Pt<sub>3</sub>Rh<sub>4</sub>Fe<sub>2</sub> (space group C2/m) was studied in HSE06 hybrid DFT (remark: not the ground state), where its magnetic moment per atom equals 1.4 Bohr magnetons per atom.